| formula | space group | case | theory | remark | result |
|---|---|---|---|---|---|
| perovskite BaZrS3 | - | sulfur self-interstitial (S_i), in the growth limit that most favours this defect | r2SCAN+rVV10 with HSE06 band edges | further charges may be stable | formation energy with Fermi level at valence band top (charge -2) 5.13 eV |
| (110) Fe5Co surface | Cmmm | outermost layer Fe, subsurface Fe, Fe and Co | r2SCAN | - | work function 4.23 eV |
| La4N2Se3 | C2/c | La vacancy, site 8f at 0.16 0.42 0.57 | HSE06 | - | transition level above valence band (+3/+2) 1.17 eV; transition level below conduction band (+3/+2) 1.22 eV |
| K2GeAs2 | Ibam | antisite germanium on the arsenic sublattice (GeAs) | DD-RSH-CAM | - | transition level above valence band (+1/0) 0.01 eV; transition level below conduction band (+1/0) 1.95 eV; transition level above valence band (0/-1) 1.27 eV; transition level below conduction band (0/-1) 0.70 eV |
| (010) SiSeS surface | Ima2 | outermost layer Se, subsurface S, from the bulk band edges | HSE06 | - | electron affinity 3.32 eV |
| SrP3 | C2/m | Si on P's site, site 4i at 0.42 0 0.13 | r2SCAN with HSE06 band edges | - | transition level above valence band (0/-1) 0.04 eV; transition level below conduction band (0/-1) 0.93 eV |
| InGaZnO4 | P2/m | pair made of fluorine in an interstitial position and hydrogen in an interstitial position (F_i–H_i), chemically ordered alloy | HSE06 | F_i–H_i(+2) is lower with its parts further apart; the host may rearrange around F_i–H_i(+2) | transition level above valence band (+2/+1) 0.04 eV; transition level below conduction band (+2/+1) 2.94 eV |
| YVxAl1−xO3 (x = 0.875) | Pnma | random solid solution | r2SCAN+U | - | mean nearest neighbour distances (V–O) 2.02 Å; mean nearest neighbour distances (Al–O) 1.94 Å |
| KLaS2 | R-3m | P on S's site | HSE06 | - | transition level above valence band (0/-1) 1.59 eV; transition level below conduction band (0/-1) 1.90 eV |
| alumotantite (AlTaO4) | - | - | r2SCAN | - | formation energy -3.21 eV/atom |
| Lu2Ge2O7 | P-1 | oxygen self-interstitial (O_i) | r2SCAN with HSE06 band edges | further charges may be stable | transition level above valence band (-1/-2) 1.90 eV; transition level below conduction band (-1/-2) 3.40 eV |
| 2H-WSe2 | P63/mmc | pair made of phosphorus incorporated on the selenium sublattice and the tungsten vacancy (PSe–VW) | HSE06 | P_Se–v_W(+1) can rearrange into a lower defect; P_Se–v_W can rearrange into a lower defect; shallow levels aren't counted | highest stable charge 1 e |
| Y2WO6 | P212121 | yttrium vacancy (VY), site 4a: 0.02 0.1 0.47 | r2SCAN with HSE06 band edges | - | zero phonon line (electron capture at charge -2) 2.87 eV; relaxation energy (electron capture at charge -2) 1.35 eV; mean phonon energy (electron capture at charge -2) 55 meV; lower bound on the Huang Rhys factor (electron capture at charge -2) 24.6; classical barrier to nonradiative capture (electron capture at charge -2) 0.43 eV; emission peak if radiative (electron capture at charge -2) 1.52 eV |
| (010) MnSiN2 surface | Pna21 | outermost layer N, subsurface MnSi, from the bulk band edges | HSE06 | - | ionization potential 5.56 eV |
| (100) Sm2Ta2O7Cl2 surface | C2/m | outermost layer Cl (out of OCl), subsurface Sm, O (out of OCl) and O, from the bulk band edges | r2SCAN | 4f levels left out | electron affinity 4.39 eV |
| (001) CuMnHfSe4 surface | Imma | outermost layer Mn2Se4, subsurface Cu and, on the other side, outermost layer Cu, subsurface Hf2Se4 | r2SCAN | - | mean surface energy 0.43 J/m²; mean tensile surface stress averaged over directions 1.1 N/m |
| BaGe2O5 | Cmce | - | r2SCAN with HSE06 band edges | - | p type limit above valence band 1.26 eV; n type limit below conduction band 0.03 eV |
| (011) ZnInON surface | Pmc21 | outermost layer half a plane of O, subsurface In and, on the other side, outermost layer half a plane of O, subsurface Zn | r2SCAN | - | mean surface energy 1.51 J/m²; mean tensile surface stress averaged over directions 0.1 N/m |
| MgGeP2 | I-42d | interstitial P | r2SCAN with HSE06 band edges | - | emission width at 300 K (hole capture at charge -1) 0.28 eV |
| La3AgSnS7 | P63 | (10-10) surface, ending in S over S and La, from the bulk band edges | HSE06 | - | electron affinity 3.36 eV |
| In2MoO6 | P42/mnm | molybdenum self-interstitial (Mo_i) | r2SCAN with HSE06 band edges | further charges may be stable | transition level above valence band (+6/+5) 1.59 eV; transition level below conduction band (+6/+5) 0.72 eV |
| Ag2GeO3 | P212121 | gallium incorporated on the germanium sublattice (GaGe) | r2SCAN with HSE06 band edges | further charges may be stable | zero phonon line (electron capture at charge 0) 0.72 eV; relaxation energy (electron capture at charge 0) 0.46 eV; mean phonon energy (electron capture at charge 0) 47 meV; lower bound on the Huang Rhys factor (electron capture at charge 0) 9.8; classical barrier to nonradiative capture (electron capture at charge 0) 0.04 eV |
| Cs2Ac2ZrSe6 | C2/m | Mg on Ac's site | r2SCAN+rVV10 with HSE06 band edges | - | emission width at 300 K (electron capture at charge 0) 0.53 eV |
| Nb2P4O15 | P21 | chlorine incorporated on the oxygen sublattice (ClO), 2a site at x = 0.16, y = 0.21, z = 0.32, growth conditions giving the lowest defect formation energy | r2SCAN with HSE06 band edges | further charges may be stable | formation energy with Fermi level in mid gap -0.53 eV |